HSE06 on r2SCAN+rVV10 geometries run on Ti-doped polar orthorhombic Hf0.75Zr0.25O2 (Pca2₁) with Ti on 6.25% of cation sites, zero external stress, single Hf23Zr7Ti2O64 SQS cell, lowest-lying free (unconstrained) switching path found, 32-f.u. cell (remark: not checked against measurements) finished: ΔEsw (switching barrier) = 67.4 meV per formula unit
r2SCAN+rVV10 run on o-HfO2 (Pca2_1) anion-codoped with N (3.12% of the anion sites) and H (3.12% of the anion sites), mechanically free, Hf32O60N2H2 cell, homogeneous polarization reversal along the pathway through the tetragonal polymorph finished: mean anion displacement relative to the cations = 0.558 angstrom, mean effective charge of an anion over its switching displacement = -1.88 e
r2SCAN+rVV10 on r2SCAN geometries run on InN (P6_3mc), (10-10) cleavage, hexagonal wurtzite, split between atomic layers originally 2.05 Å apart, In and N in both surface layers (remark: not checked against measurements) finished: ideal work of separation to form two surfaces relaxed with (1×1) periodicity = 3.24 J m⁻², unrelaxed cleavage energy (total for both faces) = 3.77 J m⁻², ideal cleavage strength (rigid separation, estimated at the opening where the r2SCAN stress peaks) = 26.1 GPa
r2SCAN run on near-interface P_Si–H complex in SiO2/Si(001) model 3, in the silicon, 3.4 Å away from interface 1 (remark: one site in one model; shallow levels aren't counted) finished: energetically favored charge state with EF at the VBM of silicon = 2 e, q at EF = E_CBM of Si = 0.00 e
r2SCAN run on amorphous Ga-Zn oxide (Ga:Zn = 1:5), O atom (bonded to 4 Zn; 3.93 Å from the defect) at interstitial H (charge -1; as a hydroxyl; nearest metals Zn at 2.3 Å, Zn at 2.4 Å, Zn at 2.5 Å, Ga at 2.5 Å and Zn at 2.7 Å) (remark: such values missed their lab check; a learned potential made the glass; metals trap two of the electrons, and in HSE06 such forms are almost never as stable as charge +1; includes a lasting rearrangement of the glass) finished: oxygen-17 quadrupolar coupling C_Q = -1.77 MHz, η (EFG) = 0.66
ωB97M-V//r2SCAN+rVV10 run on 3C-SiC(001)-2×1:H, reaction CH4(g) + H* → CH3* + H2(g) (exchange with a surface group; the two bonds swap partners) at a surface Si atom, surface cell area 1.52 nm² (remark: not checked against measurements) finished: adsorption energy of the reactant before it reacts (negative values mean binding) = -0.13 eV, reaction energy with both reactants and products at infinite separation = 0.31 eV, product-complex energy relative to the separated reactants (products adsorbed, not yet desorbed) = 0.26 eV, energy required to desorb the gaseous product = 0.04 eV
optB88-vdW//rev-vdW-DF2 run on reaction Mo(cyclo[CCHCHCHCH])(Cp)* → Mo(Cp)* + cyclo[CCHCHCHCH]* on Mo/N-terminated β-Mo2N(001) (remark: the same calculation in rev-vdW-DF2 missed its lab check; an adsorbate's ring lies on the surface, and has nearly left its metal; the saddle has no imaginary mode on a rigid slab; the barrier may be too low, as DFT didn't follow the whole path; the barrier may be far too high, as the path may not begin at the reactant's lowest pose) finished: Ea from the adsorbed reactant = 1.24 eV
r2SCAN on r2SCAN+rVV10 geometries run on bare Cu(100), reacted SiH3(NiPr2) (split into C6H16NSi (on Cu) and H (on Cu)), coverage 0.99 per nm² (remark: other products may be lower) finished: work function (WF) of the surface with the adsorbed species = 3.91 eV
r2SCAN run on zircon-type ZrSiO4, P-for-Si substitution complexed with a Si monovacancy (PSi–VSi), charge 0, Cs symmetry, local vibrational mode: the highest of 2, mainly a stretch of O-O finished: fractional contribution of the defect's oxygen atom to the kinetic energy of the mode = 0.50, fraction of the mode's kinetic energy on one O atom 1.31 Å from the defect O atom = 0.50, tilt of the defect O atom's oscillation direction away from the c-axis = 89 deg
r2SCAN with HSE06 band edges run on wurtzite BeO, Pt-for-Be substitution (PtBe), under the most favourable growth conditions for the dopant, Δμ_Pt = 0 eV and Δμ_Be = -4.85 eV relative to the elemental phases (remark: not converged with the cell's size; not checked against measurements) finished: E_f(q = +1, EF = E_VBM) = 2.70 eV, E_f(q = 0, EF = E_VBM) = 6.25 eV, E_f(q = -1, EF = E_VBM) = 11.02 eV, E_f(q = -2, EF = E_VBM) = 16.91 eV, formation energy with the Fermi level at midgap = 6.24 eV
r2SCAN run on TiN (Fm-3m), ordered alloy with V on 1 of 8 Ti sites, neutral Ti7VN8 cell of symmetry Fm-3m, in tension along [100], other stresses relaxed finished: length of the most stretched V–N bond at 0% tensile strain = 2.121 angstrom, length of the most stretched V–N bond at 1% tensile strain = 2.143 angstrom, length of the most stretched V–N bond at 2.5% tensile strain = 2.176 angstrom, length of the most stretched V–N bond at 5% tensile strain = 2.231 angstrom, length of the most stretched V–N bond at 7.5% tensile strain = 2.286 angstrom, length of the most stretched V–N bond at 10% tensile strain = 2.342 angstrom
PBEsol on HSE06 geometries run on wurtzite AlN (P63mc), Zr on Al's site next to interstitial N, charge +1, spin 1/2, about C1 symmetry, nucleus: Al with 4 N at 1.79 to 1.86 Å, 1.79 Å from the atom with the most spin (remark: the isotropic part lacks core polarization) finished: isotropic hyperfine parameter a for ²⁷Al = -8.41 MHz, ²⁷Al dipolar hyperfine coupling b (A∥ = a_iso + 2b) = 1.36 MHz
optB88-vdW on rev-vdW-DF2 geometries run on adsorbate-free Ir(111) surface, ordered monolayer of the thiol C11H22S (R-SH → RS* + ½ H2, R = undec-10-enyl) (remark: not checked against measurements; a thicker slab probably binds a little more strongly; a small difference, which magnifies errors) finished: energy change per molecule added on taking the packing density from 3.93 to 4.49 per nm² (negative if energy is released) = -2.5 eV, energy change per molecule added on taking the packing density from 4.49 to 5.24 per nm² (negative if energy is released) = -1.4 eV
PW6B95-D3(BJ)//ωB97X-D3(BJ) run on gas-phase intermediate on the protolysis route from Mo(CH2CHCH2)4 + HCl to Mo(CH2CHCH2)3Cl + CH3CHCH2, singlet state, with the old Mo-C and the new H-C as its only reacting bonds (remark: not checked against measurements) finished: ΔH_298 with respect to the isolated reactants = 56.6 kJ/mol
HISS run on an O vacancy near the interface of amorphous La2O3 on amorphous SiO2, 6.1 Å into the amorphous La2O3 from interface 1, at a site bonded to 4 La, Fermi level at the VBM of amorphous La2O3, against O2 molecules (remark: one site in one model; a nearby site is lower; a lower state of another sort isn't counted; a lower structure may be missing; not checked against measurements) finished: E^f (q = +2) = -1.91 eV
r2SCAN on HSE06 geometries run on wurtzite ZnO (P6_3mc), Pt-for-Zn substitution (PtZn), charge -1, spin 1/2, about Cs symmetry, nucleus: Zn with 4 O at 1.98 to 1.99 Å, 2.85 Å from the atom with the most spin, mean of 2 alike (remark: the sign means little, as η is near 1) finished: eQV_zz/h (⁶⁷Zn) = 6.24 MHz